Simulation summary

the CoFe$_4$ (1 0 0) surface (C2/m) (17.1-Å-thick slab) was studied in GGA-PBEsol, where its average nearest-neighbor distance ⟨d$_{NN}$⟩ equals 2.389 Å, its distance between the top and bottom atomic planes of the slab equals 15.85 Å and its shortest nearest-neighbor distance equals 2.311 Å.
Within GGA-PBE, the AlCoNi (11-20) surface (P3m1) (6.5-Å-thick slab) is found to have a magnetization M of 0.5 Bohr magnetons per atom.
Zn substituting for Al in SbNi2AlO6 (R3) (1 in 4) was studied in DFT-LDA (remark: doubtful), where its net spin magnetic moment per cell equals 1 μB.
Experimentally, Se2Sn (P-3m1) has an electron affinity of 5.18 eV (n-type). A freestanding sheet of 1T-Se$_2$Sn (4-layer) was studied in LAK, where its electron affinity χ equals 5.1 eV.
the AuCuSn$_2$ (10-10) surface (P-3m1) (7.3-Å-thick slab) was studied in PET-OMAD-S (machine-learned potential), where its surface energy equals 0.7 J/m².
Within r2SCAN meta-GGA, the neutral point defect V$_\text{Sr}$ in CeO$_3$Sr (P3m1) (biaxially strained by -1.5% in the (0001) plane (ordered-cell indices), supercell of 45 atoms, chemical potentials of the pure elements) (remark: doubtful: it includes the strain energy of another functional's geometry) is found to have a defect formation energy of 9.6 eV.
the CN$_2$Ti$_3$ (0 1 0) surface (Cmmm) (6.4-Å-thick slab) was studied in r2SCAN meta-GGA, where its average nearest-neighbor distance ⟨d$_{NN}$⟩ equals 2.074 Å, its distance between the top and bottom atomic planes of the slab equals 4.399 Å and its shortest nearest-neighbor distance equals 2.019 Å.
BiSb3Se2Te4 (Pm) was studied in rev-vdW-DF2 (remark: doubtful: the gap is so narrow that the bands may be inverted), where its effective mass of electrons equals 0.12 m_e.
Ir$_3$Ni (Pm-3m) was studied in r2SCAN meta-GGA (remark: doubtful), where its volume per atom equals 14 A^3/atom.
Se substituting for Te in rock-salt PbTe (Fm-3m) (1 in 16) was studied in r2SCAN meta-GGA, where its a-axis length equals 6.517 Å, its average bond length at the dopant site (6 nearest neighbors) equals 3.174 Å and its volume change per atom equals -0.947 %.
Experiment gives Cu3Sn (ε) a formation enthalpy of -31 kJ/mol (298 K). Within GGA-PBE, Cu3Sn (P63/mmc) is found to have an E$_f$ of 0.0 eV per atom.
The point defect Ga$_\text{Al}$ in B2 AlNi (6.25% Ga substitution) was studied in r2SCAN meta-GGA, where its a-axis length equals 2.864 Å, its average bond length at the dopant site (8 nearest neighbors) equals 2.483 Å and its volume change per atom equals 0.155 %.